First-principles data

- (111) Cu3Au-type Au3Li surface, 4.6 Å film: PW91 (remark: doubtful) N(E) within ~0.2 eV of E_F 0.259 states/eV per atom
- Ru2Ir (P-3m1): optB88-vdW N(E) within ~0.2 eV of E_F 0.925 states/eV per atom, ⟨v_F⟩ 6.058 10⁵ m/s
- (100) Co2ZrSi2 surface (I4/mmm), 9.3 Å film: rev-vdW-DF2 N(E) within ~0.2 eV of E_F 0.917 states/eV per atom
- LiCdSn (P63/mmc), (11-20) surface, 4.8 Å film: PBEsol N(E) within ~0.2 eV of E_F 0.481 states/eV per atom
- CdI2-type FeBr2 (P-3m1), two-dimensional structure, 4 layers: LDA (VWN) N(E) within ~0.2 eV of E_F 1.013 states/eV per atom, spin polarization near the Fermi level -100 %, maximum local spin moment 3.452 Bohr magnetons
- MnP-type PtSi: r2SCAN N(E) within ~0.2 eV of E_F 0.217 states/eV per atom
- VTiSi2 (Cmmm), (010) surface, 4.2 Å film: PBEsol N(E) within ~0.2 eV of E_F 0.827 states/eV per atom
- (010) Ba2SrSi6 surface (C2/m), 6.0 Å film: LDA N(E) within ~0.2 eV of E_F 0.554 states/eV per atom
- NiPt, (110) film, about 8 Å thick ({100} on the underlying cubic axes): PBEsol N(E) within ~0.2 eV of E_F 1.657 states/eV per atom, spin polarization near the Fermi level -55.98 %, maximum local spin moment 0.847 Bohr magnetons
- (10-10) Mn3Ir surface (P6_3/mmc), 4.5 Å film: PBEsol (remark: doubtful) N(E) within ~0.2 eV of E_F 1.509 states/eV per atom
- LuLa, (11-20) slab, about 11 Å thick, with Sc for the outermost La: PBEsol N(E) within ~0.2 eV of E_F 1.870 states/eV per atom
- TiCrC2 (R-3m): PBEsol N(E) within ~0.2 eV of E_F 0.479 states/eV per atom, ⟨v_F⟩ 2.882 10⁵ m/s
- epsilon-Ag3Sn (Pmmn), (100) surface, 4.9 Å film: PBE N(E) within ~0.2 eV of E_F 0.553 states/eV per atom
- MnBiInTe4 (R3m): PBE+D3(BJ) N(E) within ~0.2 eV of E_F 0.405 states/eV per atom, spin polarization near the Fermi level 10.69 %, maximum local spin moment 4.038 Bohr magnetons
- TiVO4 (Cmmm), (010) surface, 13.2 Å film: PBE N(E) within ~0.2 eV of E_F 0.371 states/eV per atom, spin polarization near the Fermi level 99.99 %, maximum local spin moment 1.073 Bohr magnetons
- PdAuCuSn2 (P3m1): r2SCAN N(E) within ~0.2 eV of E_F 0.325 states/eV per atom
- (111) fluorite-type CoSi2 surface (Fm-3m), 15.3 Å film: PBE N(E) within ~0.2 eV of E_F 0.459 states/eV per atom
- CuSnO2 (P4mm): LDA N(E) within ~0.2 eV of E_F 0.443 states/eV per atom
- (110) CoNiSi surface (F-43m), 9.5 Å film: PBE N(E) within ~0.2 eV of E_F 1.406 states/eV per atom, spin polarization near the Fermi level -59.02 %, maximum local spin moment 1.637 Bohr magnetons
- KNi2Se2 (I4/mmm): PBEsol N(E) within ~0.2 eV of E_F 1.074 states/eV per atom
- B2 FeRh (Pm-3m), (110) surface, 8.5 Å film: PBE N(E) within ~0.2 eV of E_F 0.777 states/eV per atom, spin polarization near the Fermi level -65.15 %, maximum local spin moment 3.277 Bohr magnetons
- HfVS4 (P2/c), sheet, 2 layers: r2SCAN+rVV10 N(E) within ~0.2 eV of E_F 0.351 states/eV per atom, spin polarization near the Fermi level 96.65 %, maximum local spin moment 1.198 Bohr magnetons
- PtSSe (P2_1/m): PBE (remark: doubtful) N(E) within ~0.2 eV of E_F 0.142 states/eV per atom
- (110) Fe2PtNi surface (Pmmm), 8.6 Å film: PBE N(E) within ~0.2 eV of E_F 0.887 states/eV per atom, spin polarization near the Fermi level -59.21 %, maximum local spin moment 2.970 Bohr magnetons
- VO2, (100) slab, about 9 Å thick, with Se for the outermost O: PBE N(E) within ~0.2 eV of E_F 0.464 states/eV per atom, spin polarization near the Fermi level 72.25 %, maximum local spin moment 1.422 Bohr magnetons
- TaMoSe4 (Cm): LDA N(E) within ~0.2 eV of E_F 0.537 states/eV per atom
- (010) Ti2HfCN2 surface (Imm2), 8.7 Å film: RPBE N(E) within ~0.2 eV of E_F 0.282 states/eV per atom
- (10-10) NiAs-type AuSn surface, 7.5 Å film: PBE (remark: doubtful) N(E) within ~0.2 eV of E_F 0.582 states/eV per atom
- AlVTe4 (P2/m), two-dimensional structure, 2 layers: PBE+D3(BJ) N(E) within ~0.2 eV of E_F 0.584 states/eV per atom, spin polarization near the Fermi level 37.65 %
- (100) CaCO surface (I4mm), 7.2 Å film: PBEsol N(E) within ~0.2 eV of E_F 0.398 states/eV per atom
- (010) CdCuGe surface (Ima2), 12.7 Å film: PBEsol N(E) within ~0.2 eV of E_F 0.422 states/eV per atom
- (010) TaW surface (Cmmm), 18.5 Å film: RPBE N(E) within ~0.2 eV of E_F 0.835 states/eV per atom